Simulation summary

When a neutral sulfur monovacancy in tetragonal Hg$_6$S$_2$Se$_3$Te [P$\bar{4}$m2, No. 115] (relative to the pure elements, supercell of 24 atoms) is calculated with PET-MAD-S 1.6+D3(BJ) (machine-learned potential), the defect formation energy is 1.2 eV.
When a neutral gold monovacancy (site 3 of 3) in tetragonal Ba$_2$Au$_4$Ga$_3$Sn [P$\bar{4}$m2, No. 115] (relative to the pure elements, supercell of 30 atoms) is calculated with MACE-MPA-0 (machine-learned potential), the defect formation energy is 1.4 eV.
When a neutral As vacancy in TiRh5As [P4/mmm] (28-atom cell, from the pure elements) is calculated with vdW-DF3-opt2 (remark: doubtful: it includes the strain energy of another functional's geometry), the defect formation energy is 3.6 eV.
We ran DFT-PBEsol on neutral platinum on the copper site in rhombohedral Pt$_3$Cu$_2$ [R$\bar{3}$m, No. 166] (35-atom supercell, Cu-rich conditions) and found that its defect formation energy is 0.4 eV.
When a neutral helium interstitial in tetragonal Ti$_3$Ni$_4$As$_4$ [I$\bar{4}$2m, No. 121] (relative to the pure elements, supercell of 33 atoms) is calculated with OFR2 (remark: doubtful: it includes the strain energy of another functional's geometry), the defect formation energy is 0.9 eV.
We ran DFT (r2SCAN) on a neutral lithium interstitial in triclinic ordered Si$_{0.5}$Ge$_{0.5}$ [P$\bar{1}$, No. 2] (32-atom supercell, Si-rich conditions) (remark: doubtful: it includes the strain energy of another functional's geometry) and found that its defect formation energy is 0.4 eV.
When a neutral indium monovacancy (site 3 of 7) in rhombohedral In$_7$PAs$_4$Sb$_2$ [R3m, No. 160] (relative to the pure elements, supercell of 42 atoms) is calculated with DFT (LDA) (remark: doubtful: it includes the strain energy of another functional's geometry), the defect formation energy is 2.0 eV.
We ran r2SCAN+D3(BJ)-ATM on neutral magnesium on the hafnium site in rhombohedral magnesium hafnate [R$\bar{3}$, No. 148] (relative to the pure elements, supercell of 70 atoms) and found that its defect formation energy is 8.2 eV.